compound & space group & functional & formation energy per atom [eV/atom] \\
\hline
Zr$_{5}$FeRh$_{2}$ & No. 55 & r2SCAN & -0.37 \\
La$_{4}$SnSbO & No. 63 & r²SCAN+rVV10 & -1.65 \\
AcIF$_{2}$ & No. 164 & r²SCAN+rVV10 & -3.73 \\
KRuBr$_{5}$ & No. 2 & r²SCAN+rVV10 & -0.81 \\
W$_{2}$Pd$_{9}$Cu & No. 123 & r2SCAN & -0.01 \\
LaNiRhZn & R3m & r2SCAN & -0.48 \\
U2Ti3Si4 & P21/c & r2SCAN & -0.65 \\
Ba$_{2}$MnNpS$_{5}$ & No. 36 & r²SCAN+rVV10 & -2.00 \\
Ca$_{5}$Pd$_{6}$Ag & No. 71 & r2SCAN & -0.57 \\
PtTe$_{2}$F & No. 12 & r²SCAN+rVV10 & -0.91 \\
Nb3Fe & Pm-3n & r2SCAN & 0.03 \\
CuYSrTe₃ & P2₁/m & r²SCAN+rVV10 & -1.40 \\
TlPuCl6 & R-3 & r²SCAN+U & -1.53 \\
Sr4La2MgRu2O12 & P4/nmm & r2SCAN & -2.71 \\
Tl$_{2}$Pb$_{2}$O$_{3}$ & No. 15 & r2SCAN & -0.97 \\
RbAgIBr$_{6}$ & No. 44 & r²SCAN+rVV10 & -0.52 \\